First-principles data

crystal; symmetry; functional; result
CrMn2Si6; C222, #21; DFT-r2SCAN; "mean Cr Bader volume 9.9 Å^3; mean Mn Bader volume 10.4 Å^3; mean Si Bader volume 12.3 Å^3"
Sc2HfSe4; Cmmm, #65; DFT-r2SCAN; "mean Sc Bader volume 11.1 Å^3; mean Hf Bader volume 13.9 Å^3; mean Se Bader volume 30.3 Å^3"
TcC5O5Br; Pnma, #62; r²SCAN+rVV10; "mean Tc Bader volume 12.9 Å^3; mean C Bader volume 10.0 Å^3; mean O Bader volume 19.1 Å^3; mean Br Bader volume 37.3 Å^3"
Rb2BaCdSb2; Pmc21, #26; r²SCAN+rVV10; "mean Rb Bader volume 30.5 Å^3; mean Ba Bader volume 29.8 Å^3; mean Cd Bader volume 27.8 Å^3; mean Sb Bader volume 51.5 Å^3"
Cs3CoO4; Pnma, #62; r²SCAN+U; "mean Cs Bader volume 33.2 Å^3; mean Co Bader volume 8.7 Å^3; mean O Bader volume 17.4 Å^3"
LaY2Ni4Ga2; C2/m; DFT-r2SCAN; "mean La Bader volume 22.7 Å^3; mean Y Bader volume 16.3 Å^3; mean Ni Bader volume 17.6 Å^3; mean Ga Bader volume 19.3 Å^3"
Rb2LiCoBr6; P-3m1, #164; r²SCAN+U+rVV10; "mean Rb Bader volume 28.8 Å^3; mean Li Bader volume 3.6 Å^3; mean Co Bader volume 10.5 Å^3; mean Br Bader volume 36.1 Å^3"
Ti3Co2Pd2As4; Pm, #6; DFT-r2SCAN; "mean Ti Bader volume 10.3 Å^3; mean Co Bader volume 12.2 Å^3; mean Pd Bader volume 17.9 Å^3; mean As Bader volume 19.8 Å^3"
Ba2MgAlSi2; Ibam; DFT-r2SCAN; "mean Ba Bader volume 31.8 Å^3; mean Mg Bader volume 7.1 Å^3; mean Al Bader volume 11.2 Å^3; mean Si Bader volume 40.2 Å^3"
Nb3WFe8; P3m1; DFT-r2SCAN; "mean Nb Bader volume 14.6 Å^3; mean W Bader volume 18.0 Å^3; mean Fe Bader volume 12.6 Å^3"
AcMg3Sb3; R-3, #148; r²SCAN+rVV10; "mean Ac Bader volume 28.1 Å^3; mean Mg Bader volume 7.8 Å^3; mean Sb Bader volume 57.4 Å^3"
C12H11ClO; Cc, #9; r²SCAN+rVV10; "mean C Bader volume 9.4 Å^3; mean H Bader volume 6.3 Å^3; mean O Bader volume 18.1 Å^3; mean Cl Bader volume 29.3 Å^3"
YMgPd4Zn2; R-3m, #166; DFT-r2SCAN; "mean Y Bader volume 14.1 Å^3; mean Mg Bader volume 5.3 Å^3; mean Pd Bader volume 21.0 Å^3; mean Zn Bader volume 13.7 Å^3"
Fr2Pb2Ge2O7; P-3m1, #164; DFT-r2SCAN; "mean Fr Bader volume 37.3 Å^3; mean Pb Bader volume 29.2 Å^3; mean Ge Bader volume 8.3 Å^3; mean O Bader volume 17.2 Å^3"
CuMg30VO32; Pmmm, #47; r²SCAN+U; "mean Cu Bader volume 10.4 Å^3; mean Mg Bader volume 4.5 Å^3; mean V Bader volume 7.8 Å^3; mean O Bader volume 13.9 Å^3"
CuHg2GaTe4; I-4, #82; r²SCAN+rVV10; "mean Cu Bader volume 17.0 Å^3; mean Hg Bader volume 29.2 Å^3; mean Ga Bader volume 18.4 Å^3; mean Te Bader volume 37.6 Å^3"
Sc2PTe; P63/mmc, #194; DFT-r2SCAN; "mean Sc Bader volume 11.3 Å^3; mean P Bader volume 28.9 Å^3; mean Te Bader volume 35.7 Å^3"
GdVO3; P-1; r²SCAN+U; "mean Gd Bader volume 14.6 Å^3; mean V Bader volume 8.3 Å^3; mean O Bader volume 13.3 Å^3"
C14H16O2; P21, #4; r²SCAN+rVV10; "mean C Bader volume 9.0 Å^3; mean H Bader volume 6.3 Å^3; mean O Bader volume 15.4 Å^3"
La2PtZn4Ga3; P-4m2, #115; DFT-r2SCAN; "mean La Bader volume 22.6 Å^3; mean Pt Bader volume 24.3 Å^3; mean Zn Bader volume 16.5 Å^3; mean Ga Bader volume 19.7 Å^3"
BaRhPdSb2; P4/nmm; DFT-r2SCAN; "mean Ba Bader volume 25.6 Å^3; mean Rh Bader volume 21.8 Å^3; mean Pd Bader volume 22.5 Å^3; mean Sb Bader volume 25.2 Å^3"
SrAu6Bi2; Immm, #71; DFT-r2SCAN; "mean Sr Bader volume 18.9 Å^3; mean Au Bader volume 25.0 Å^3; mean Bi Bader volume 24.1 Å^3"
Y5ZrIn6; C2/m; DFT-r2SCAN; "mean Y Bader volume 18.5 Å^3; mean Zr Bader volume 21.1 Å^3; mean In Bader volume 32.2 Å^3"
MgNi2Ga2; P4/mbm, #127; DFT-r2SCAN; "mean Mg Bader volume 5.9 Å^3; mean Ni Bader volume 15.8 Å^3; mean Ga Bader volume 14.9 Å^3"
YFe4B; P6/mmm; DFT-r2SCAN; "mean Y Bader volume 14.3 Å^3; mean Fe Bader volume 13.6 Å^3; mean B Bader volume 9.9 Å^3"
La2Au3ZnIn4; P-4m2, #115; DFT-r2SCAN; "mean La Bader volume 24.5 Å^3; mean Au Bader volume 27.9 Å^3; mean Zn Bader volume 18.8 Å^3; mean In Bader volume 21.8 Å^3"
CuGeO3; Pbam, #55; r²SCAN+U; "mean Cu Bader volume 10.8 Å^3; mean Ge Bader volume 7.7 Å^3; mean O Bader volume 13.9 Å^3"
Sc2Pd4GaSn; R-3m, #166; DFT-r2SCAN; "mean Sc Bader volume 10.2 Å^3; mean Pd Bader volume 19.8 Å^3; mean Ga Bader volume 14.5 Å^3; mean Sn Bader volume 19.5 Å^3"
K2LiRh3F12; R-3m; DFT-r2SCAN; "mean K Bader volume 23.5 Å^3; mean Li Bader volume 2.9 Å^3; mean Rh Bader volume 12.1 Å^3; mean F Bader volume 14.5 Å^3"
BaAl2Sn2; P4/nmm, #129; DFT-r2SCAN; "mean Ba Bader volume 28.4 Å^3; mean Al Bader volume 18.1 Å^3; mean Sn Bader volume 36.8 Å^3"
NaBiW2O8; I-4; DFT-r2SCAN; "mean Na Bader volume 8.2 Å^3; mean Bi Bader volume 16.4 Å^3; mean W Bader volume 10.1 Å^3; mean O Bader volume 14.3 Å^3"
Mg2Cu6Ga5; Pm-3, #200; DFT-r2SCAN; "mean Mg Bader volume 6.1 Å^3; mean Cu Bader volume 14.7 Å^3; mean Ga Bader volume 16.6 Å^3"